Simulation summary

HSE06 on r2SCAN geometries predicts that an O atom (bonded to 2 In and 1 Ga; 3.97 Å from the defect) at interstitial H (charge +1; as a hydroxyl; nearest metals Ga at 2.4 Å, In at 2.6 Å, In at 2.9 Å, In at 2.9 Å and In at 3.1 Å) in amorphous In-Ga-Zn-O (In:Ga:Zn = 3:2:1) (remark: such values missed their lab check; a learned potential made the glass; includes a lasting rearrangement of the glass) has a C_Q(¹⁷O) of 5.29 MHz. scalar-relativistic Hartree-Fock predicts that a pair of neutral Nb and Ag atoms in vacuum (lowest-energy state found, with respect to the isolated atoms) (remark: not checked against measurements) has a V(r = 0.7 Å) of 951.6 eV, a V(r = 0.8 Å) of 560.1 eV, a V(r = 0.9 Å) of 334.3 eV, a V(r = 1 Å) of 205.9 eV, a V(r = 1.1 Å) of 130.6 eV and a V(r = 1.2 Å) of 84.92 eV. ωB97M-V/SMD//B3LYP-D4 with no outer waters predicts that aqueous [CoF4]²⁻ (tetrahedral, quartet) has a HOMO eigenvalue of -8.746 eV, an E_LUMO (possibly a diffuse state) of 1.031 eV, a gas-to-solution transfer energy (continuum solvent model) of -879.1 kJ mol⁻¹ and an electric dipole moment μ (centre-of-mass origin) of 0.02 D. ωB97M-V//r2SCAN+rVV10 predicts that the reaction In(CH3)3(g) + NH2* → NH(In(CH3)2)* + CH4(g) (exchange with a surface group; the two bonds swap partners) at a surface Al atom on otherwise bare AlN(10-10) (neighbouring N capped by H, 1.23 nm² simulation cell) (remark: not checked against measurements; the reference surface relaxed to a lower form; the surface rearranged as it relaxed) has an activation barrier relative to the adsorbed state of 2.00 eV and an apparent barrier referenced to separated reactants of -0.48 eV. rev-vdW-DF2//r2SCAN+rVV10 gives the reaction SiH3(NiPr2) → SiH3* + NiPr2* (SiH3(NiPr2) = (diisopropylamino)silane) on clean W(110) (supercell area of 1.13 nm²) (remark: r2SCAN+rVV10 missed its lab check on barriers) an activation energy from the adsorbed state of 0.55 eV and a transition-state energy referenced to the reactants at infinite separation of -2.61 eV. r2SCAN+rVV10 gives the reaction Si-O + H2O → Si-OH + H-O of one molecule with one Si-O bond in amorphous phase of HfSiO4 (at one 1.59 Å bond picked for a low transition state, with the attacked Si bonded to 4 O, and the leaving O to 1 Si and 1 Hf at an angle of 117° to the bond, in the product) (remark: a learned potential made the glass; other bonds change too; the attacked bond doesn't fully break) a Si···O separation of the attacked centre and the leaving atom of 1.70 angstrom, a Si(attacked)–O(molecule) distance of 1.88 angstrom, a separation between the incoming molecule's O and the transferred H of 2.21 angstrom and a distance between the leaving O and the transferred H of 0.97 angstrom. ωB97M-V without VV10//ωB97X-D3(BJ) gives gaseous P(OH) (name: hydroxophosphorus) (remark: not checked against measurements) a mean static electronic polarizability volume α′ of 4.83 Å^3. scalar-relativistic r2SCAN predicts that a pair of neutral Kr and Tl atoms in vacuum (lowest state found, V(r)/(Z_1Z_2e²/4πε_0r)) (remark: not checked against measurements; lacks spin-orbit coupling, which matters here) has a screening function at r = 3 Å of 8.42e-06, a screening function at r = 3.25 Å of 3.57e-07 and a screening function at r = 3.5 Å of -2.54e-06. ωB97M-V/SMD//B3LYP-D4 with 12 explicit outer waters predicts that the aqueous half-reaction [Cu(H2PO4)(H2O)4]⁺ + e⁻ ⇌ [Cu(H2PO4)(H2O)2] + 2 H2O (ligand, in any protonation state: phosphate) (remark: the method's mean absolute error on like measurements is 0.19 V) has an E°_red (vs. SHE) of 0.20 V. DFT-r2SCAN gives a Ga atom (bonded to 5 O; 3.45 Å from the defect) at an O vacancy holding one H (charge -1; as H on metal; the missing O was bonded to 1 In, 2 Ga and 1 Zn; nearest metals Zn at 1.8 Å, Ga at 2.2 Å, Ga at 2.4 Å, In at 2.5 Å and Ga at 2.9 Å) in InGaZnO4 (amorphous) (remark: not checked against measurements; a learned potential made the glass; it may ionize in a larger cell; metals trap two of the electrons, and in HSE06 such forms are almost never as stable as charge +1; includes a lasting rearrangement of the glass; without the cell's charged background, about 0.2 eV higher per unit of positive charge; with the core hole its sign may differ) a ΔEB(Ga 1s, initial state) with respect to the pristine-film Ga average of 0.28 eV and a Ga 1s BE shift (initial state only, same atom, defective minus pristine) of 0.22 eV. RPBE//r2SCAN+rVV10 gives the etch step *Ti + *OH + HBr(g) → *Ti-Br + H2O(g) (HBr turning OH into H2O) on anatase TiO2(001) hydroxylated to 4.7 terminal OH per nm² (cell area 1.28 nm²) (remark: not checked against measurements; a barrierless path may exist; a higher saddle may lie on the way; the saddle covers only a later part of the step) an energy barrier from the start of the reaction path of 0.60 eV and an energy of the TS referenced to the separated reactants of 0.40 eV. DD-RSH-CAM gives interstitial Cr in zinc-blende InAs (space group F-43m) (remark: a lower state may be missing; a further charge may be stable; this method missed its lab check) a lowest stable net charge of 0.00 e. DFT-r2SCAN predicts that a Mg-for-Al substitution in NiAl (space group #221) has a Bader charge on Mg of 1.60 e, an atomic magnetic moment of magnesium of 0.0 μB, a relaxation volume ΔV_rel of 3.2 Å^3, a minimum Mg-Ni distance of 2.55 angstrom and a minimum Mg-Al distance of 2.86 angstrom. PBE0-D3(BJ)//ωB97X-D3(BJ) gives the gas-phase dissociative ionization e⁻ + dmap → CH2NMe2⁺ + MeCHO + 2 e⁻ (parent molecule: 1-dimethylamino-2-propoxyl radical) (remark: not checked against measurements) a 0 K thermochemical threshold energy of 5.76 eV. optB88-vdW//rev-vdW-DF2 predicts that the dissociation step *CH3CH → *CH3 + *CH on the (111) facet of Ir (remark: not checked against measurements) has a reaction energy at infinite separation of the adsorbed species of -0.44 eV. harmonic transition-state theory on rev-vdW-DF2 predicts that SiHCl2* dissociation to SiHCl* + Cl* over the hexagonal MoSi2(10-11) surface with Si termination (remark: this method missed its lab check on barriers) has a log₁₀ of the forward rate constant kf (s⁻¹) at 200 °C of 11.8, a log₁₀ of the forward rate constant kf (s⁻¹) at 300 °C of 11.9, a log₁₀ of the forward rate constant kf (s⁻¹) at 400 °C of 11.9 and a log10 of the reverse rate coefficient in s⁻¹ per surface site at 300 °C, for unit coverages of the reacting species of 6.1.